Relaxed structures from a DFT study of a Si dangling bond (backed by three Si, a centre of the Pb family) near the interface of SiO2 on Si(001)

They can include metastable forms and reference structures, such as a clean host or a free molecule. Learned potentials proposed many of the starting structures, and made any amorphous part.

A reaction's end (H7O86Si166, charge -1), relaxed in r2SCAN:
259
Lattice="12.1738 0 0 0 12.1738 0 -0.3008 0.1299 29.8115" pbc="T T T"
O 0.968 8.327 0.001
O 5.975 6.073 0.1
Si 9.363 11.253 0.109
O 3.812 1.39 0.208
Si 2.464 8.947 0.406
Si 2.262 0.925 0.544
O 10.423 10.094 0.478
Si 4.486 5.553 0.636
Si 11.729 7.68 0.635
Si 7.118 10.569 0.628
Si 5.291 1.923 0.696
Si 11.911 3.912 0.731
Si 7.462 6.62 0.675
Si 9.563 3.288 0.893
O 9.88 0.312 1.005
Si 2.326 10.982 1.681
Si 3.521 7.34 1.826
Si 6.117 0.082 1.924
Si 7.206 8.592 1.933
Si 10.911 9.436 1.924
Si 1.119 2.438 1.95
Si 8.416 4.968 2.036
Si 12.104 5.871 1.984
Si 4.824 3.738 2.068
Si 9.664 1.398 2.217
Si 4.176 11.564 3.147
Si 5.327 8.013 3.243
Si 0.518 10.42 3.166
Si 2.922 3.145 3.317
Si 1.766 6.644 3.262
Si 9.043 9.097 3.332
Si 7.808 0.692 3.434
Si 11.583 1.787 3.45
Si 6.644 4.287 3.411
Si 10.25 5.559 3.389
Si 1.127 8.553 4.546
Si 3.547 1.225 4.564
Si 5.994 6.183 4.644
Si 4.752 9.809 4.631
Si 10.878 3.683 4.696
Si 2.367 4.922 4.726
Si 8.444 10.966 4.672
Si -0.046 12.115 4.724
Si 7.206 2.485 4.79
Si 9.654 7.348 4.763
Si 1.781 0.616 6.021
Si 5.333 1.84 6.024
Si 4.203 5.535 6.043
Si 11.524 7.977 6.024
Si 2.931 9.162 5.977
Si 6.594 10.374 6.013
Si 10.263 11.562 6.05
Si 9.065 3.078 6.081
Si 0.522 4.312 6.05
Si 7.801 6.741 6.062
Si 9.67 1.236 7.401
Si 1.144 2.462 7.373
Si 4.777 3.682 7.386
Si 8.428 4.908 7.417
Si -0.072 6.141 7.397
Si 3.568 7.36 7.384
Si 7.202 8.566 7.411
Si 10.88 9.763 7.423
Si 2.359 10.973 7.385
Si 5.986 12.2 7.383
Si 7.822 0.648 8.738
Si 11.493 1.866 8.748
Si 2.957 3.086 8.747
Si 6.599 4.279 8.765
Si 10.269 5.529 8.753
Si 1.755 6.732 8.755
Si 5.388 7.944 8.775
Si 9.038 9.153 8.772
Si 0.532 10.401 8.764
Si 4.173 11.579 8.754
Si -0.071 0.064 10.122
Si 3.565 1.254 10.1
Si 7.23 2.466 10.122
Si 10.894 3.7 10.114
Si 2.375 4.906 10.122
Si 5.983 6.098 10.143
Si 9.629 7.314 10.134
Si 1.126 8.556 10.1
Si 4.784 9.772 10.125
Si 8.433 11.006 10.103
Si 1.75 0.672 11.49
Si 5.39 1.859 11.462
Si 9.056 3.116 11.477
Si 0.565 4.286 11.477
Si 4.169 5.5 11.538
Si 7.813 6.687 11.514
Si 11.471 7.933 11.452
Si 2.953 9.135 11.458
Si 6.61 10.404 11.468
Si 10.258 11.637 11.456
Si 5.995 0.057 12.837
Si 9.676 1.305 12.826
Si -0.037 6.117 12.806
Si 7.176 8.554 12.793
Si 10.834 9.777 12.762
Si 2.337 10.967 12.774
Si 1.201 2.498 12.901
Si 4.808 3.646 12.878
Si 8.432 4.875 12.933
Si 3.533 7.35 12.881
Si 8.989 9.211 14.107
Si 0.504 10.32 14.091
Si 4.143 11.554 14.146
Si 7.825 0.764 14.174
Si 11.503 1.908 14.203
Si 10.354 5.521 14.183
Si 5.389 7.952 14.197
Si 3.043 3.045 14.322
Si 6.568 4.264 14.318
Si 1.729 6.674 14.262
Si 9.705 7.417 15.423
Si 8.361 11.07 15.436
Si -0.096 12.156 15.408
Si 3.593 1.111 15.637
Si 10.95 3.718 15.627
Si 5.892 6.147 15.591
Si 1.056 8.536 15.557
Si 4.77 9.771 15.554
Si 2.58 4.939 15.659
Si 7.149 2.412 15.765
Si 7.923 6.599 16.636
Si 10.28 11.444 16.709
Si 1.778 0.094 16.804
Si 2.834 9.332 16.837
Si 6.432 10.921 16.784
Si 8.921 3.567 16.881
Si 0.722 4.33 16.914
Si 11.248 8.468 16.876
Si 5.543 1.05 17.01
O 8.382 5.096 17.099
Si 4.366 5.352 17.164
O 10.736 9.966 17.251
O 2.314 10.81 17.321
O 0.388 5.779 17.589
H 10.038 0.16 17.877
O 7.879 7.628 17.911
O 1.248 0.76 18.195
O 1.03 3.353 18.197
O 3.068 8.425 18.19
O 6.883 10.149 18.179
O 9.271 3.128 18.429
O 11.356 7.857 18.39
H 6.26 4 18.456
Si 4.143 7.241 18.595
H 6.806 3.616 18.788
Si 11.726 6.359 18.834
Si 7.018 8.655 18.804
O 5.539 8.037 18.938
Si 1.577 2.09 19.037
O 10.384 5.499 19.031
Si 4.587 1.316 19.208
O 3.183 2.166 19.25
Si 9.694 4.165 19.607
O 4.284 11.975 19.772
O 3.719 6.736 20.133
O 0.452 6.345 20.16
O 7.813 8.805 20.209
O 5.562 2.046 20.277
O 0.788 1.964 20.452
O 10.78 3.422 20.512
O 8.434 4.637 20.475
H 2.108 10.992 20.644
O 6.086 5.728 20.798
O 10.587 0.869 21.133
O 7.996 1.467 21.08
H 2.442 7.936 21.087
O 8.715 11.138 21.127
Si 3.459 11.368 21.05
Si 11.542 2.189 21.183
Si 4.707 6.358 21.368
Si 6.549 2.01 21.545
Si 7.271 4.922 21.53
Si 8.118 9.686 21.524
Si 9.108 0.435 21.642
Si 0.569 6.936 21.651
O 4.216 10.081 21.675
O 1.766 8.01 21.773
O 6.721 3.513 22.119
O 11.355 7.656 22.051
O 3.392 0.337 22.205
O 5.076 7.683 22.217
O 4.015 5.231 22.307
O 6.731 9.814 22.338
O 9.206 9.018 22.5
O 0.781 5.659 22.627
Si 5.241 9.244 22.586
O 5.905 1.071 22.713
O 11.781 2.626 22.727
O 7.773 5.828 22.783
Si 4.359 1.123 23.223
O 3.908 2.67 23.178
O 9.976 4.56 23.202
Si 10.406 8.23 23.207
O 9.028 0.529 23.261
Si 3.889 4.226 23.564
Si 11.008 3.498 23.849
Si 8.965 5.643 23.858
O 9.758 7.028 24.093
Si 1.085 5.295 24.161
O 11.285 9.151 24.219
O 4.977 9.424 24.189
O 2.469 4.497 24.28
O 11.292 0.223 24.463
Si 9.845 0.928 24.585
O 4.245 0.441 24.698
O -0.079 4.311 24.731
O 5.053 4.508 24.667
O 10.103 2.514 24.755
O 1.146 6.659 25.015
O 1.692 11.985 24.967
O 4.791 7.046 25.137
O 8.41 5.109 25.272
Si 5.427 8.5 25.444
O 7.055 8.484 25.599
Si 0.215 12.148 25.609
Si 4.946 5.609 25.848
Si 11.175 9.369 25.828
Si 3.081 12.269 25.765
O 9.056 0.44 25.887
O 9.583 9.415 26.095
O -0.249 10.741 26.304
Si 1.119 7.367 26.463
O 2.258 8.518 26.495
O 0.307 1.309 26.567
O 11.863 8.123 26.625
Si 8.065 9.256 26.612
O 2.903 1.389 26.735
Si 7.753 5.07 26.739
O 6.283 5.739 26.737
O 3.3 11.001 26.739
O 3.682 5.229 26.764
O 7.451 10.745 26.81
O 4.816 8.973 26.874
O 7.458 3.547 27.179
Si 8.273 12.089 27.176
Si 3.32 9.472 27.253
Si 1.55 1.922 27.458
O 1.744 3.543 27.615
O 1.387 6.201 27.577
O 7.266 1.03 27.754
Si 2.477 4.999 27.805
O 8.727 5.869 27.765
O 8.161 8.465 28.018
Si 7.282 2.511 28.399
O 9.321 11.725 28.353
Si 8.734 7.15 28.792
O 3.019 9.369 28.842
O 1.264 1.208 28.887
H -0.163 4.283 29.134
O 5.888 2.609 29.235
H 6.032 10.483 29.195
O 8.557 2.793 29.346
O 3.157 5.156 29.27
O 10.264 7.426 29.321

A reaction's end (H7O86Si166, charge -1), relaxed in r2SCAN:
259
Lattice="12.1738 0 0 0 12.1738 0 -0.3008 0.1299 29.8115" pbc="T T T"
O 0.975 8.326 -0.002
O 5.98 6.069 0.099
Si 9.367 11.25 0.109
O 3.817 1.39 0.206
Si 2.47 8.947 0.408
Si 2.268 0.923 0.543
O 10.428 10.092 0.473
Si 4.493 5.551 0.642
Si 11.735 7.677 0.633
Si 7.123 10.566 0.628
Si 5.296 1.921 0.698
Si 11.917 3.909 0.73
Si 7.468 6.615 0.675
Si 9.569 3.285 0.892
O 9.885 0.31 1.002
Si 2.332 10.981 1.681
Si 3.526 7.338 1.827
Si 6.122 0.08 1.924
Si 1.124 2.436 1.949
Si 7.211 8.589 1.931
Si 10.916 9.434 1.921
Si 8.421 4.964 2.035
Si 12.11 5.868 1.982
Si 4.83 3.735 2.072
Si 9.67 1.396 2.216
Si 4.182 11.561 3.148
Si 5.333 8.01 3.242
Si 0.523 10.416 3.164
Si 2.927 3.141 3.318
Si 1.771 6.639 3.262
Si 9.048 9.095 3.329
Si 7.814 0.691 3.432
Si 11.589 1.782 3.448
Si 6.651 4.284 3.413
Si 10.255 5.554 3.387
Si 1.13 8.548 4.544
Si 3.553 1.22 4.566
Si 5.998 6.18 4.644
Si 4.758 9.805 4.631
Si 10.883 3.678 4.695
Si 2.37 4.917 4.727
Si 8.451 10.965 4.668
Si -0.039 12.111 4.722
Si 7.213 2.481 4.792
Si 9.657 7.344 4.758
Si 1.786 0.61 6.021
Si 5.339 1.836 6.025
Si 4.208 5.529 6.043
Si 11.525 7.972 6.02
Si 2.935 9.155 5.974
Si 6.603 10.374 6.01
Si 10.271 11.559 6.046
Si 9.072 3.072 6.083
Si 0.526 4.305 6.051
Si 7.806 6.737 6.06
Si 9.682 1.228 7.402
Si 1.148 2.454 7.374
Si 4.78 3.677 7.388
Si 8.433 4.905 7.415
Si -0.073 6.137 7.392
Si 3.571 7.355 7.382
Si 7.212 8.566 7.406
Si 10.886 9.758 7.419
Si 2.361 10.964 7.383
Si 5.991 12.196 7.384
Si 7.833 0.638 8.736
Si 2.96 3.079 8.747
Si 1.753 6.724 8.748
Si 11.502 1.857 8.754
Si 6.606 4.272 8.762
Si 10.273 5.52 8.752
Si 5.397 7.947 8.764
Si 9.048 9.149 8.772
Si 0.534 10.398 8.763
Si 4.173 11.575 8.751
Si -0.056 0.056 10.132
Si 3.552 1.24 10.099
Si 7.244 2.456 10.117
Si 10.91 3.698 10.115
Si 2.359 4.898 10.116
Si 5.994 6.103 10.126
Si 9.639 7.309 10.133
Si 1.128 8.549 10.093
Si 4.788 9.769 10.12
Si 8.439 10.997 10.108
Si 5.392 1.843 11.432
Si 2.95 9.141 11.448
Si 1.739 0.702 11.517
Si 9.073 3.108 11.472
Si 0.58 4.239 11.499
Si 4.17 5.505 11.497
Si 7.822 6.677 11.51
Si 11.482 7.922 11.457
Si 6.61 10.398 11.472
Si 10.266 11.629 11.46
Si 9.696 1.302 12.829
Si 4.846 3.662 12.798
Si -0.027 6.092 12.798
Si 7.185 8.543 12.794
Si 10.837 9.763 12.77
Si 2.331 10.972 12.765
Si 5.991 12.228 12.836
Si 8.456 4.87 12.93
Si 3.538 7.347 12.856
Si 1.314 2.53 12.975
Si 8.994 9.185 14.12
Si 0.503 10.333 14.095
Si 4.137 11.536 14.143
Si 7.836 0.743 14.159
Si 11.543 1.916 14.169
Si 10.37 5.512 14.186
Si 1.727 6.708 14.242
Si 5.377 7.962 14.184
Si 6.584 4.205 14.282
Si 3.385 3.108 14.545
H 4.681 3.438 15.441
Si 9.718 7.394 15.448
Si 8.367 11.054 15.426
Si -0.104 12.171 15.408
Si 5.969 6.135 15.501
Si 10.928 3.692 15.617
Si 2.486 4.956 15.638
Si 1.049 8.548 15.559
Si 4.774 9.77 15.569
Si 3.588 1.037 15.678
Si 7.143 2.375 15.75
Si 7.936 6.569 16.656
Si 10.277 11.445 16.704
Si 1.754 0.077 16.82
Si 2.819 9.348 16.842
Si 6.458 10.904 16.79
Si 8.898 3.533 16.875
Si 0.666 4.327 16.923
Si 11.248 8.47 16.892
Si 5.554 0.996 17.017
O 8.307 5.046 17.135
Si 4.294 5.605 17.054
O 10.736 9.97 17.257
O 2.267 10.792 17.367
O 0.338 5.768 17.613
H 4.747 4.397 17.807
H 10.021 0.159 17.87
O 7.822 7.571 17.944
O 1.237 0.76 18.212
O 1.05 3.358 18.191
O 3.068 8.445 18.204
O 6.932 10.134 18.18
O 9.261 3.102 18.424
O 11.341 7.863 18.412
Si 4.153 7.324 18.679
Si 7.042 8.658 18.836
Si 11.68 6.357 18.855
Si 1.582 2.092 19.037
O 10.326 5.51 19.04
O 5.535 8.111 19.039
Si 4.613 1.328 19.2
O 3.195 2.164 19.237
Si 9.659 4.153 19.597
O 4.338 12.008 19.827
O 5.604 2.134 20.211
O 0.409 6.329 20.18
O 3.705 6.735 20.161
O 7.867 8.799 20.222
O 8.372 4.595 20.443
O 0.79 1.994 20.453
O 10.762 3.438 20.507
H 2.128 11.006 20.595
O 6.057 5.716 20.806
O 10.587 0.887 21.133
O 7.993 1.478 21.083
H 2.403 7.953 21.103
O 8.72 11.151 21.122
Si 3.459 11.384 21.06
Si 11.538 2.212 21.179
Si 4.697 6.36 21.402
Si 6.54 2.028 21.52
Si 7.253 4.913 21.533
Si 8.13 9.703 21.534
Si 9.108 0.449 21.641
Si 0.533 6.935 21.665
O 4.195 10.09 21.699
O 1.717 8.026 21.776
O 6.707 3.513 22.147
O 11.315 7.647 22.063
O 3.34 0.343 22.219
O 5.073 7.694 22.226
O 3.995 5.243 22.336
O 6.723 9.827 22.311
O 9.2 9.056 22.541
O 5.861 1.065 22.646
O 0.771 5.668 22.646
Si 5.239 9.259 22.593
O 11.776 2.651 22.722
O 7.773 5.837 22.763
Si 4.335 1.128 23.213
O 3.895 2.678 23.181
O 9.968 4.574 23.203
Si 10.391 8.238 23.231
O 9.027 0.531 23.261
Si 3.872 4.227 23.588
Si 10.997 3.51 23.85
Si 8.95 5.651 23.857
O 9.731 7.039 24.109
Si 1.071 5.3 24.181
O 11.296 9.142 24.235
O 4.994 9.434 24.196
O 2.451 4.493 24.299
O 11.297 0.234 24.461
Si 9.845 0.931 24.584
O 4.249 0.447 24.689
O 10.092 2.519 24.748
O -0.098 4.319 24.743
O 5.04 4.507 24.684
O 1.137 6.662 25.034
O 1.697 11.991 24.965
O 4.804 7.051 25.131
O 8.38 5.109 25.262
Si 5.438 8.504 25.449
O 7.066 8.484 25.604
Si 0.22 12.158 25.608
Si 11.182 9.376 25.842
Si 3.088 12.272 25.762
O 9.06 0.439 25.886
Si 4.942 5.618 25.858
O 9.589 9.424 26.1
O -0.244 10.752 26.306
Si 1.12 7.372 26.482
O 2.266 8.517 26.5
O 0.314 1.32 26.564
O 11.868 8.136 26.646
Si 8.072 9.26 26.619
O 2.91 1.391 26.732
Si 7.746 5.074 26.74
O 3.311 11.001 26.73
O 3.671 5.256 26.768
O 6.276 5.743 26.751
O 7.452 10.747 26.809
O 4.823 8.971 26.878
O 7.457 3.551 27.181
Si 8.276 12.091 27.177
Si 3.328 9.474 27.256
Si 1.558 1.926 27.458
O 1.751 3.547 27.613
O 1.382 6.205 27.595
O 7.269 1.033 27.749
Si 2.476 5.005 27.815
O 8.732 5.876 27.752
O 8.168 8.47 28.024
Si 7.286 2.513 28.401
O 9.324 11.725 28.352
Si 8.74 7.149 28.792
O 3.025 9.376 28.843
O 1.272 1.207 28.883
H -0.159 4.279 29.131
O 5.893 2.609 29.236
H 6.038 10.483 29.193
O 8.564 2.792 29.342
O 3.162 5.151 29.277
O 10.272 7.421 29.317

A reaction's end (H7O86Si166, charge -1), relaxed in r2SCAN:
259
Lattice="12.1738 0 0 0 12.1738 0 -0.3008 0.1299 29.8115" pbc="T T T"
O 0.972 8.328 0
O 5.98 6.07 0.1
Si 9.365 11.248 0.116
O 3.817 1.39 0.208
Si 2.467 8.951 0.406
Si 2.268 0.923 0.543
O 10.427 10.089 0.479
Si 4.491 5.553 0.636
Si 11.733 7.677 0.633
Si 7.121 10.566 0.632
Si 5.296 1.924 0.696
Si 11.915 3.91 0.731
Si 7.467 6.617 0.674
Si 9.568 3.285 0.894
O 9.885 0.307 1.011
Si 2.331 10.983 1.683
Si 3.526 7.341 1.822
Si 6.121 0.083 1.924
Si 1.124 2.436 1.949
Si 7.211 8.589 1.934
Si 10.916 9.431 1.926
Si 8.421 4.966 2.036
Si 12.11 5.869 1.982
Si 4.829 3.738 2.069
Si 9.67 1.396 2.22
Si 4.181 11.564 3.148
Si 5.332 8.011 3.242
Si 0.522 10.419 3.166
Si 2.927 3.144 3.316
Si 1.773 6.643 3.259
Si 9.048 9.096 3.332
Si 7.812 0.693 3.434
Si 11.59 1.785 3.449
Si 6.65 4.286 3.411
Si 10.256 5.558 3.386
Si 1.134 8.552 4.544
Si 3.553 1.224 4.565
Si 6 6.182 4.644
Si 4.759 9.808 4.63
Si 10.884 3.683 4.693
Si 2.373 4.921 4.724
Si 8.45 10.966 4.67
Si -0.04 12.113 4.724
Si 7.212 2.485 4.79
Si 9.66 7.346 4.761
Si 1.787 0.614 6.021
Si 5.338 1.84 6.024
Si 0.528 4.309 6.048
Si 4.209 5.533 6.042
Si 11.531 7.975 6.021
Si 2.938 9.161 5.976
Si 6.602 10.375 6.012
Si 10.269 11.562 6.048
Si 9.072 3.079 6.079
Si 7.808 6.74 6.061
Si 9.678 1.236 7.398
Si 1.15 2.46 7.372
Si 4.783 3.682 7.387
Si 8.435 4.908 7.415
Si -0.066 6.138 7.392
Si 3.575 7.359 7.381
Si 7.211 8.567 7.408
Si 10.889 9.761 7.419
Si 2.365 10.971 7.385
Si 5.993 12.2 7.382
Si 7.832 0.649 8.734
Si 11.501 1.864 8.748
Si 2.962 3.084 8.746
Si 1.76 6.729 8.749
Si 6.606 4.279 8.763
Si 10.276 5.527 8.751
Si 5.398 7.945 8.77
Si 9.05 9.151 8.768
Si 0.538 10.399 8.763
Si 4.179 11.578 8.752
Si -0.065 0.062 10.124
Si 3.57 1.251 10.098
Si 7.239 2.466 10.119
Si 10.901 3.699 10.112
Si 2.379 4.906 10.119
Si 5.994 6.101 10.138
Si 9.638 7.312 10.133
Si 1.129 8.55 10.095
Si 4.792 9.771 10.12
Si 8.447 11.007 10.095
Si 2.956 9.131 11.446
Si 1.756 0.669 11.492
Si 5.397 1.856 11.455
Si 9.064 3.115 11.475
Si 0.57 4.287 11.478
Si 4.177 5.506 11.527
Si 7.824 6.684 11.514
Si 11.479 7.929 11.454
Si 6.626 10.404 11.452
Si 10.265 11.636 11.46
Si 9.681 1.307 12.829
Si -0.032 6.114 12.815
Si 7.188 8.559 12.781
Si 10.84 9.771 12.767
Si 2.341 10.957 12.766
Si 6.007 12.223 12.822
Si 1.204 2.5 12.9
Si 4.815 3.651 12.856
Si 8.444 4.871 12.938
Si 3.538 7.352 12.873
Si 8.995 9.201 14.111
Si 0.51 10.317 14.092
Si 4.158 11.531 14.12
Si 7.826 0.761 14.169
Si 11.507 1.911 14.21
Si 10.366 5.51 14.201
Si 5.396 7.964 14.176
Si 3.059 3.051 14.301
Si 6.569 4.257 14.307
Si 1.736 6.685 14.265
Si 9.711 7.407 15.437
Si 8.372 11.068 15.431
Si -0.092 12.155 15.405
Si 3.61 1.094 15.592
Si 5.922 6.168 15.554
Si 1.061 8.541 15.571
Si 4.779 9.766 15.554
Si 10.96 3.709 15.659
Si 2.584 4.957 15.65
Si 7.133 2.403 15.763
Si 7.926 6.589 16.648
Si 10.288 11.44 16.71
Si 1.792 0.115 16.781
Si 2.838 9.354 16.843
Si 6.449 10.916 16.78
Si 8.899 3.553 16.884
Si 11.249 8.463 16.885
Si 5.532 1.022 17.006
Si 0.75 4.325 16.953
H 3.3 2.731 17.103
O 8.335 5.073 17.122
Si 4.39 5.467 17.139
H 3.699 3.352 17.332
O 10.74 9.963 17.259
O 2.323 10.836 17.32
O 0.396 5.785 17.594
H 10.046 0.159 17.876
O 7.856 7.607 17.928
O 1.268 0.811 18.159
O 3.063 8.475 18.218
O 6.915 10.15 18.172
O 1.08 3.397 18.276
O 9.226 3.098 18.43
O 11.331 7.84 18.398
Si 4.146 7.3 18.615
Si 11.708 6.34 18.835
Si 7.028 8.664 18.817
O 10.377 5.455 19.005
O 5.535 8.089 18.987
Si 1.586 2.089 19.081
Si 4.613 1.309 19.233
O 3.174 2.083 19.418
Si 9.659 4.142 19.598
O 4.41 11.968 19.838
O 3.704 6.757 20.133
O 5.642 2.12 20.195
O 0.414 6.324 20.173
O 7.836 8.806 20.215
O 8.389 4.641 20.439
O 0.748 1.938 20.46
O 10.726 3.396 20.523
H 2.156 11.014 20.558
O 6.061 5.736 20.795
O 8.012 1.494 21.106
H 2.416 7.933 21.076
O 8.681 11.149 21.135
Si 3.484 11.37 21.051
O 10.579 0.847 21.172
Si 11.513 2.18 21.197
Si 4.684 6.363 21.371
Si 6.553 2.041 21.521
Si 7.255 4.937 21.521
Si 8.108 9.69 21.535
Si 9.092 0.434 21.668
Si 0.542 6.939 21.653
O 4.186 10.069 21.71
O 1.733 8.021 21.753
O 6.711 3.533 22.13
O 11.329 7.66 22.053
O 3.36 0.332 22.207
O 5.054 7.675 22.238
O 3.986 5.232 22.299
O 6.713 9.801 22.334
O 9.198 9.044 22.523
O 0.765 5.672 22.64
Si 5.226 9.236 22.603
O 5.869 1.085 22.651
O 11.769 2.641 22.731
O 7.773 5.849 22.762
Si 4.337 1.132 23.204
O 3.884 2.677 23.168
O 9.963 4.571 23.201
Si 10.394 8.239 23.218
O 9.006 0.512 23.287
Si 3.867 4.23 23.56
Si 10.992 3.509 23.852
Si 8.951 5.654 23.852
O 9.742 7.038 24.101
Si 1.069 5.302 24.171
O 11.288 9.149 24.228
O 4.98 9.424 24.207
O 2.451 4.499 24.283
O 11.29 0.236 24.465
Si 9.839 0.932 24.596
O 4.245 0.454 24.684
O -0.099 4.322 24.739
O 5.036 4.512 24.658
O 10.084 2.521 24.752
O 1.139 6.663 25.028
O 1.693 11.993 24.963
O 4.791 7.048 25.145
O 8.385 5.115 25.26
Si 5.43 8.498 25.459
O 7.058 8.479 25.613
Si 0.216 12.156 25.607
Si 4.937 5.605 25.847
Si 11.178 9.374 25.835
Si 3.085 12.275 25.756
O 9.065 0.447 25.907
O 9.585 9.421 26.1
O -0.247 10.748 26.303
Si 1.119 7.372 26.475
O 2.261 8.519 26.501
O 0.31 1.315 26.567
O 11.865 8.132 26.638
Si 8.069 9.259 26.62
O 2.907 1.391 26.731
Si 7.746 5.069 26.734
O 6.271 5.724 26.743
O 3.31 11.003 26.724
O 3.671 5.229 26.76
O 7.451 10.747 26.811
O 4.82 8.971 26.889
O 7.468 3.544 27.179
Si 8.273 12.089 27.186
Si 3.323 9.478 27.254
Si 1.554 1.922 27.458
O 1.743 3.543 27.62
O 1.385 6.204 27.588
O 7.264 1.028 27.762
Si 2.475 4.999 27.809
O 8.724 5.876 27.752
O 8.168 8.472 28.028
Si 7.286 2.513 28.401
O 9.32 11.721 28.361
Si 8.737 7.149 28.79
O 3.017 9.387 28.843
O 1.271 1.203 28.885
H -0.162 4.28 29.132
O 5.892 2.616 29.236
H 6.038 10.481 29.197
O 8.562 2.791 29.347
O 3.162 5.153 29.271
O 10.269 7.419 29.319
